Formula & Symmetry & Case & Method & Remark & Result \\
\hline
BePbSb2 & I-42d, tetragonal & - & DFT (r2SCAN) & without LO-TO splitting & highest Γ-point phonon frequency 469 cm^-1 \\
AsBr2Cl4NaRb2 & I4/mmm, tetragonal & - & DFT (PBEsol) & - & average electron effective mass 0.48 mₑ \\
Co4CuLu5 & P4/mmm, tetragonal & - & DFT (r2SCAN) & - & mean atomic volume 17.9 Å³ per atom \\
As3ScTe6 & R3m, rhombohedral & - & DFT (LDA) & - & average electron effective mass 0.11 mₑ \\
NbNiCuAl & F-43m & - & TPSS & - & mean atomic volume 13.5 Å³ per atom \\
O8Si3W & Immm, orthorhombic & - & DFT (PBEsol) & - & bulk modulus B 283 GPa \\
TaPd & P4/nmm & - & EAM (force field) & doubtful: it relaxed to a cell whose proportions differ from the given one's by over 8%; without LO-TO splitting & highest Γ-point phonon frequency 163 cm^-1 \\
K2NbO6Ti & Fm-3m, cubic & - & PET-OMAD-S (machine-learned potential) & without LO-TO splitting & highest Γ-point phonon frequency 814 cm^-1 \\
PtZnAu2 & I4/mmm & - & WC & doubtful: it includes the strain energy of another functional's geometry & ΔE_mix vs. P4/mmm PtAu3 and P4/mmm PtZn3 -153.6 meV/atom \\
BrIIn2Te2 & Cm, monoclinic & - & PET-OMat-S+D3(BJ) (machine-learned potential) & - & bulk modulus B 13 GPa \\
BaOSeZn & P6_3mc, hexagonal & - & r2SCAN+D3(BJ) & without LO-TO splitting & highest Γ-point phonon frequency 599 cm^-1 \\
ordered Hf0.5Zr0.5Ag & P4mm, tetragonal & - & DFT (r2SCAN) & - & lowest Γ-point phonon frequency excluding acoustic modes (imaginary reported as negative) 115.9 cm^-1 \\
LuInOSe2 & P4/nmm & - & DFT (r2SCAN) & - & elastic modulus C33 119.2 GPa; elastic modulus C44 20.91 GPa; ν (Hill average) 0.320; isotropic aggregate VP 4.111 km/s; S-wave velocity of the polycrystalline material 2.116 km/s; ΘD (elastic) 257.2 K \\
Cs3F4Tl & R3m, rhombohedral & +1% biaxial strain in the (0001) plane & TM & - & mean atomic volume 25.6 Å³ per atom \\
SbSr & Immm, orthorhombic & - & DFT (r2SCAN) & - & mean atomic volume 39.9 Å³ per atom \\
Sr2BiH2 & I4/mmm & - & hybrid DFT (HSE06) & - & theoretical electronic band gap 0.00 eV \\
Al2InNP2 & I-4m2, tetragonal & - & DFT (PBEsol) & - & theoretical direct band gap 0.315 eV \\
S2Se2TiZn2 & Fmm2, orthorhombic & - & DFT (r2SCAN) & - & average electron effective mass 0.63 mₑ \\
Al4GaRhSc & P4/mmm, tetragonal & - & PET-MAD-S 1.6 (machine-learned potential) & - & bulk modulus B 94 GPa \\
InPS3Se & P1, triclinic & - & PET-OMAD-S+D3(BJ) (machine-learned potential) & - & heat of formation -0.40 eV/atom \\
Cd3MgS2Se2 & Fmm2, orthorhombic & - & DFT (r2SCAN) & - & average electron effective mass 0.17 mₑ \\
Ni5SbSn & P4/mmm, tetragonal & on the lattice of Pt5SnSb & DFT (LDA) & - & N(E) within ~0.2 eV of EF 0.739 states/eV per atom \\
CoFe3Pd2 & P4/mmm, tetragonal & - & MACE-MPA-0 (machine-learned potential) & - & mean atomic volume 13.3 Å³ per atom \\
CoGeMn2 & F-43m, cubic & -1.5% uniaxial strain along [001] & PBEsol+SOC & doubtful & N(E) within ~0.2 eV of EF 1.068 states/eV per atom; maximum site-projected spin moment 3.127 μ_B; max. abs. orbital moment on a single atom 0.055 μ_B \\
ClFeNaO6 & P312, trigonal & - & TASK & doubtful & hole eff. mass (directional harmonic avg.) 2.103 mₑ \\
Eu2Ag6AlGa3 & P-6m2 & - & PET-OMat-S (machine-learned potential) & - & mean atomic volume 20.9 Å³ per atom \\
CGaW2 & P6_3/mmc, hexagonal & at 3 GPa & AM05 & - & mean atomic volume 12.8 Å³ per atom \\
Br3ClCsCu2Tl & P1, triclinic & -1.2% biaxial strain in the (001) plane & DD-RSH-CAM+SOC & - & theoretical direct band gap 4.980 eV \\
Mn2NiPt9 & P-3m1 & +2.4% biaxial strain in the (0001) plane, other dimensions held & hybrid DFT (HSE06) & - & net magnetization 1.08 Bohr magnetons per atom \\
CGe8Si & Imm2, orthorhombic & -3.6% biaxial strain in the (001) plane, other dimensions held & r2SCAN+D3(BJ)-ATM & - & N(E) within ~0.2 eV of EF 0.046 states/eV per atom \\
MoRhW6 & Cmmm, orthorhombic & - & DFT (r2SCAN) & - & N(E) within ~0.2 eV of EF 0.871 states/eV per atom \\
AsB2Bi & P-4m2, tetragonal & - & PET-OMAD-S (machine-learned potential) & - & elastic modulus C44 80.07 GPa; ν (Hill average) 0.227; isotropic aggregate VP 4.998 km/s; S-wave velocity of the polycrystalline material 2.969 km/s; ΘD (elastic) 383.5 K \\